hydroxylated rutile SnO2(110), with 4.7 terminal OH and 4.7 bridging OH per nm², reaction O-H* + (O)2Sn(NMe2)2* → (O)3Sn(NMe2)* + HNMe2 (later ligand exchange; following O-H* + Sn(NMe2)4 → O-Sn(NMe2)3* + HNMe2 and then O-H* + O-Sn(NMe2)3* → (O)2Sn(NMe2)2* + HNMe2; the grafted Sn is bonded to two O of the surface), 1.29 nm² cell
functional: r2SCAN+rVV10
remark: this method missed its lab check on barriers; no saddle was found; sensitive to the slab's thickness; the proton has already passed before the step; the starting fragment isn't quite the equation's
energy barrier: 1.99 eV

a-Si3N4 with 4.3 NH2/nm² and 4.3 NH/nm², reaction N-H* + TiI4 → N-TiI3* + HI, 1.16 nm² cell
functional: HSE06-D3(BJ)//r2SCAN+rVV10
remark: r2SCAN+rVV10 missed its lab check on barriers; its edge-sharing tetrahedra may be unusually reactive; one patch of a glass that a learned potential made; the slab has a lower form
ΔE‡ (from the adsorbed state): 0.50 eV
TS energy relative to separated reactants: -1.35 eV
max ΔE‡ from a minimum on the path: 0.92 eV

clean Ge(001)-(2×1) apart from the reaction site, reaction H* + Cl* → HCl(g) (recombinative desorption) at neighbouring atoms of two dimers in one row (Ge-H and Sn-Cl), 2.56 nm² cell
functional: RPBE//r2SCAN+rVV10
remark: r2SCAN+rVV10 missed its lab check on barriers; the saddle may be that of another motion
energy barrier: 1.11 eV
E_a,rev (from adsorbed products): 0.07 eV
effective energy barrier including the desorption step (largest climb from any state to any later state): 1.11 eV

OH-terminated amorphous HfO2 (6.7 OH nm⁻²), reaction PhSH → SPh* + H* (by S-H scission; PhSH = benzenethiol), 1.19 nm² cell
functional: ωB97M-V//r2SCAN+rVV10
remark: r2SCAN+rVV10 missed its lab check on barriers; one patch of a glass that a learned potential made
ΔE‡ (from the adsorbed state): 0.21 eV
TS energy relative to separated reactants: -0.89 eV

methylated a-SiO2 representing SiOCH, with surface densities of 2.8 nm⁻² for Si-CH3 and 1.4 nm⁻² for OH, reaction PH2(tBu) → C4H10P* + H* (by P-H scission, with the H going to the surface's O, opening one of the surface's Si-O bonds; PH2(tBu) = (tert-butyl)phosphine), 1.45 nm² cell
functional: r2SCAN+rVV10
remark: this method missed its lab check on barriers; one patch of a glass that a learned potential made; the slab may have a lower form
ΔE‡ (from the adsorbed state): 2.98 eV
TS energy relative to separated reactants: 2.32 eV

OH-terminated a-WO3 (4.1 OH/nm²) as a model for tungsten native oxide, reaction [C2H3O2]* + Ru(EtCp)2 → EtCp* + [C2H3O2]Ru(EtCp) (Ru(EtCp)2 = bis(ethylcyclopentadienyl)ruthenium) at a full inhibitor layer of acetic acid (bound by AcOH + OH* → C2H3O2* + H2O; 3.4 per nm²), less one molecule per cell,, 1.46 nm² cell
functional: rev-vdW-DF2//r2SCAN+rVV10
remark: not checked against measurements; a higher saddle may lie on the way; an inhibitor lifts off the surface, over an unknown barrier; from a constrained structure, not a true saddle; its electronic state is in doubt; may be too low, as electrons probably enter the slab's coarsely sampled conduction band; one patch of a glass that a learned potential made
ΔE‡ (from the adsorbed state): 2.47 eV

bare W(110) surface, reaction C5H7O2* + H2 → Hacac + H* at a full inhibitor layer of acetylacetone (enol) (bound by Hacac → C5H7O2* + ½ H2; 2.7 per nm²), 1.48 nm² cell
functional: rev-vdW-DF2//r2SCAN+rVV10
remark: r2SCAN+rVV10 missed its lab check on layers' densities and losses
ΔE‡ (from the adsorbed state): 0.57 eV
TS energy relative to separated reactants: 0.52 eV
max ΔE‡ from a minimum on the path: 1.58 eV
ΔE, separated reactants → adsorbed products: -0.16 eV
ΔE, separated reactants → separated products: 2.05 eV
product desorption energy: 2.21 eV

2×1-reconstructed Si0.5Ge0.5(100) surface, one H per dimer atom, etch step (*Si)SiF3 + HF(g) → *SiH + SiF4(g) (HF breaking the last Si-Si back bond; once the site has reacted with 2 HF), at a site where one Si atom starts bonded to F at 1.58, F at 1.59, F at 1.59, Si at 2.33 Å, 1.22 nm² cell
functional: rev-vdW-DF2//r2SCAN+rVV10
remark: r2SCAN+rVV10 missed its lab check on barriers; one random arrangement of the alloy
ΔE‡ relative to the adsorbed state: 1.50 eV
TS energy relative to separated reactants: 1.24 eV
reverse activation barrier relative to the adsorbed products: 2.89 eV

bare Ru(0001) surface, reaction Ru(acac)2(CO)2 → Ru(acac)(CO)2* + acac* (Ru(acac)2(CO)2 = bis(acetylacetonato)dicarbonylruthenium), 1.57 nm² cell
functional: rev-vdW-DF2//r2SCAN+rVV10
remark: r2SCAN+rVV10 missed its lab check on barriers; a higher saddle may lie on the way; crowded by its periodic images; the adsorbed molecule has a nearly broken bond
ΔE‡ (from the adsorbed state): 0.78 eV

Nb(110) with 3.3×10¹⁴ Cl/cm² on its terrace, etch step *NbOCl2 + *Cl → NbOCl3(g) (the Nb is an adatom, and takes Cl from the terrace), 1.23 nm² cell
functional: rev-vdW-DF2//r2SCAN+rVV10
remark: not checked against measurements; the saddle may be that of another motion
energy barrier from the start of the reaction path: 0.59 eV
reverse activation barrier relative to the adsorbed products: 0.18 eV
overall activation barrier including product desorption (maximum energy increase from any state to a subsequent one): 4.73 eV

otherwise hydrogen-covered silicon (001)-(2×1) surface, reaction Cl* + H* → HCl(g) (recombinative desorption) with one atom from each of two neighbouring top atoms that aren't dimerised (SiH-Cl and SiH-H), 2.36 nm² cell
functional: rev-vdW-DF2//r2SCAN+rVV10
remark: r2SCAN+rVV10 missed its lab check on barriers; a lower path may exist
energy barrier: 1.97 eV
E_a,rev (from adsorbed products): 1.20 eV

otherwise H-covered Ge(001)-2×1, reaction Cl* + H* → HCl(g) (recombinative desorption) at the two atoms of one dimer (Ge-Cl and Ge-H), 2.56 nm² cell
functional: r2SCAN+rVV10
remark: this method missed its lab check on barriers; a lower path may exist; no saddle was found
energy barrier: 2.12 eV

non-crystalline LaAlO3, reaction La-O + NH3 → La-NH2 + H-O of one molecule with one La-O bond, at the bond with the lowest transition state found
functional: rev-vdW-DF2 on r2SCAN+rVV10 geometries
remark: barely checked against measurements; a learned potential made the glass; probably about 0.2 eV too low, to judge by coupled cluster on molecules; the search is unsure in glasses with a metal; the attacked bond doesn't fully break
activation energy relative to the molecule's lowest-energy state next to the bond: 0.46 eV

wurtzite-type CoO(0001) surface with a bridging OH coverage of 5.7 nm⁻² (model of the native oxide of Co), reaction C6H6N* + H* → aniline at a full inhibitor layer of aniline (bound by aniline + OH* → C6H6N* + H2O; 3.6 per nm²), 1.40 nm² cell
functional: rev-vdW-DF2//r2SCAN+rVV10
remark: r2SCAN+rVV10 missed its lab check on layers' densities and losses; a lower path may exist; this method nearly closes the oxide's gap
energy barrier: 0.74 eV

Ir(111) with 3.9×10¹⁴ O/cm² on its terrace, etch step *IrO2 + *O → IrO3(g) (the Ir is an adatom, and takes O from the terrace), 1.02 nm² cell
functional: RPBE//r2SCAN+rVV10
remark: not checked against measurements; a higher saddle may lie on the way; its electronic state is in doubt
reaction barrier: 1.02 eV
reverse activation barrier relative to the adsorbed products: 0.22 eV

amorphous InGaZnO4 (6.9 OH/nm²), etch step *Ga + *OH + HF(g) + HF(g) → *Ga-F + HF(g) + H2O(g) (HF turning OH into H2O, with a second HF as the proton's relay, with its F going to Ga), 1.16 nm² cell
functional: RPBE//r2SCAN+rVV10
remark: not checked against measurements; a barrierless path may exist; a higher saddle may lie on the way; one patch of a glass that a learned potential made; the saddle covers only a later part of the step; the surface is metastable, as it has a lower form
energy barrier from the start of the reaction path: 0.08 eV
TS energy relative to separated reactants: -0.77 eV
overall activation barrier including product desorption (maximum energy increase from any state to a subsequent one): 0.33 eV

hydroxylated (0001) surface of α-Al2O3 with a bridging OH density of 15.3 nm⁻², reaction O-H* + Hf(OtBu)4 → O-Hf(OtBu)3* + tBuOH (first ligand exchange), 1.37 nm² cell
functional: ωB97M-V//r2SCAN+rVV10
remark: r2SCAN+rVV10 missed its lab check on barriers; crowded by its periodic images
transition-state energy relative to the adsorbed state: 0.50 eV
transition state energy with respect to the isolated reactants: -1.53 eV
E_a,rev (from adsorbed products): 0.67 eV

H-covered GaN(0001), strained by −3.0% in its plane, reaction H* + H* → H2(g) (recombinative desorption) at two neighbouring top atoms (Ga-H and Ga-H), H on three top atoms in four, 0.99 nm² cell
functional: HSE06-D3(BJ)//r2SCAN+rVV10
remark: r2SCAN+rVV10 missed its lab check on barriers
energy barrier: 2.73 eV
E_a,rev (from adsorbed products): 0.39 eV

TiN(111) with θ(O) = 1 at the next N sites and θ(H) = 1/3 on top of the O, reaction OH* + aniline → NHPh* + H2O, 0.93 nm² cell
functional: rev-vdW-DF2//r2SCAN+rVV10
remark: r2SCAN+rVV10 missed its lab check on barriers
ΔE‡ (from the adsorbed state): 3.34 eV
TS energy relative to separated reactants: 2.48 eV

4H-SiC(0001) with single-bilayer steps and hydrogen passivation everywhere but the reaction site, reaction H(g) + Cl* → HCl(g) (abstraction by a radical) at a surface C atom at a step's edge, a neighbouring C bears H, 2.62 nm² cell
functional: ωB97M-V//r2SCAN+rVV10
remark: r2SCAN+rVV10 missed its lab check on barriers
transition-state energy relative to the adsorbed state: 0.14 eV
transition state energy with respect to the isolated reactants: 0.20 eV
E_a,rev (from adsorbed products): 1.64 eV
effective energy barrier including the desorption step (largest climb from any state to any later state): 0.20 eV

H-terminated In0.25Ga0.75N(0001), reaction Mg(C5H5)2(g) + H* → MgC5H5* + C5H6(g) (exchange with a surface group; the molecule's C atom bonds to the surface group's H atom, and the rest of the molecule stays on the surface) at a surface Ga atom, H on three top atoms in four, 1.11 nm² cell
functional: rev-vdW-DF2//r2SCAN+rVV10
remark: not checked against measurements; one random arrangement of the alloy
activation energy from an intermediate: 1.08 eV
transition state energy with respect to the isolated reactants: 0.11 eV
reverse barrier height with respect to an intermediate: 0.44 eV
effective energy barrier including the desorption step (largest climb from any state to any later state): 1.43 eV

NiAl(110) bearing 1.1 Br per nm² on the terrace, etch step *NiBr + *Br → NiBr2(g) (the Ni is an adatom, and takes Br from the terrace), 0.92 nm² cell
functional: RPBE//r2SCAN+rVV10
remark: not checked against measurements
reaction barrier: 0.07 eV
reverse activation barrier relative to the adsorbed products: 0.16 eV

non-crystalline Si2N2O, reaction Si-N + NH3 → Si-NH2 + H-N of one molecule with one Si-N bond, at one 1.75 Å bond picked as typical, with the attacked Si bonded to 4 N, and the leaving N to 3 Si at angles of 90° and 151° to the bond
functional: r2SCAN on r2SCAN+rVV10 geometries
remark: barely checked against measurements; a learned potential made the glass; other bonds change too; probably about 0.2 eV too low, to judge by coupled cluster on molecules; the highest of 2 saddles; includes the molecule's move from another atom, where it may react more easily; leaves out any barrier to the bond's final parting
activation energy relative to the molecule's lowest-energy state next to the bond: 2.49 eV

amorphous MoO3 with an OH density of 4.1 nm⁻², as a model of native Mo oxide, reaction Ru(tmm)(CO)3 → Ru(tmm)(CO)2* + CO (Ru(tmm)(CO)3 = tricarbonyl(trimethylenemethane)ruthenium) at a full inhibitor layer of (dimethylamino)trimethylsilane (bound by SiMe3(NMe2) + H* → SiC3H9* + C2H7N; 2.7 per nm²), less one molecule per cell,, 1.46 nm² cell
functional: rev-vdW-DF2//r2SCAN+rVV10
remark: not checked against measurements; a structure isn't fully relaxed; from a constrained structure, not a true saddle; one patch of a glass that a learned potential made
ΔE‡ (from the adsorbed state): 1.90 eV